DFT results

Calculations on Rh on Al's site in luzonite Ga3AlAs4 (space group P-43m) (an ordered alloy) with r²SCAN with HSE06 band edges (remark: a charge may not be stable) yield a maximum stable charge state, q_max of 2 e and a lowest stable defect charge state of -2 e. Calculations on lithium replacing zinc in zinc-blende ZnS with DD-RSH-CAM (remark: a lower state may be missing; a further charge may be stable; this method missed its lab check) yield a maximum stable charge state, q_max of 1 e and a lowest stable defect charge state of -1 e. Calculations on silver replacing boron in zinc-blende BAs with r²SCAN with HSE06 band edges (remark: a further charge may be stable) yield a maximum stable charge state, q_max of 1 e. Calculations on nitrogen in an interstitial position in ordered inverse spinel SnZn2O4 (space group P4_122, #91) with r²SCAN with HSE06 band edges (remark: a lower state may be missing; a further charge may be stable) yield a maximum stable charge state, q_max of 3 e. Calculations on rhenium replacing zinc in ordered ZnSe0.25S0.75 (space group P-43m, #215) (ordered alloy) with r²SCAN with HSE06 band edges (remark: a charge may not be stable) yield a maximum stable charge state, q_max of 3 e. Calculations on F_ad on free-standing ML 2H-WSe2 at 4% tensile biaxial strain with dielectric-dependent range-separated hybrid r²SCAN yield a highest thermodynamically stable charge state of 1 e and a lowest thermodynamically stable charge state of -1 e. Calculations on molybdenum in an interstitial position in zinc-blende CdTe (space group F-43m, #216) with HSE06 (remark: a lower state may be missing; a charge may not be stable; a further charge may be stable; this method missed its lab check) yield a maximum stable charge state, q_max of 3 e. Calculations on rhenium replacing aluminum in ordered Sc0.125Al0.875N (space group Cm, #8) (ordered-alloy cell, site 2a, N coordination number 4, mean interatomic distance to these N atoms 1.91 Å) with HSE06 (remark: a charge may not be stable; the carriers may be the host's own) yield a maximum stable charge state, q_max of 4 e. Calculations on fluorine in an interstitial position in cubic La2O3 with DD-RSH-CAM (remark: a lower state may be missing; the guest may have taken a host atom's site; this method missed its lab check) yield a maximum stable charge state, q_max of 1 e. Calculations on B on Zr's site in PbZrO3 (space group Pbam) with HSE06 (remark: a further charge may be stable; not checked against measurements) yield a maximum stable charge state, q_max of 1 e and a lowest stable defect charge state of -5 e. With HSE06, we obtain for rhenium replacing boron in cubic BP (remark: a charge may not be stable) a maximum stable charge state, q_max of 1 e and a lowest stable defect charge state of 0.00 e. With HSE06, we obtain for platinum in an interstitial position in wurtzite InN (remark: a lower state may be missing; a further charge may be stable; this method missed its lab check) a maximum stable charge state, q_max of 2 e and a lowest stable defect charge state of 0.00 e. With HSE06, we obtain for lead replacing molybdenum in 3R-MoS2 (space group R3m, #160) a maximum stable charge state, q_max of 0.00 e and a lowest stable defect charge state of -2 e. Calculations on potassium replacing magnesium in ordered Mg0.5Zn0.5O (space group Pmc2_1, #26) (ordered alloy) with DD-RSH-CAM (remark: a further charge may be stable; this method missed its lab check) yield a maximum stable charge state, q_max of 1 e and a lowest stable defect charge state of -1 e. With DD-RSH-CAM, we obtain for scandium replacing hafnium in ordered Hf0.5Zr0.5O2 (space group P2_1, #4) (ordered alloy) (remark: this method missed its lab check) a maximum stable charge state, q_max of 1 e and a lowest stable defect charge state of -1 e. With DD-RSH-CAM, we obtain for interstitial K in Al8SbAs7 (space group F-43m) (an ordered alloy) (remark: a lower state may be missing; this method missed its lab check) a maximum stable charge state, q_max of 1 e and a lowest stable defect charge state of 0.00 e.